Simulation summary

r2SCAN+rVV10 run on LiF(100), ligand transfer F* + SiHCl3 → Cl* + SiHFCl2, which hands Cl to a top Li atom (originally bonded to 5 F), 1.18 nm² cell finished: length of the Cl–Li bond formed in the reaction, in the product geometry = 2.36 angstrom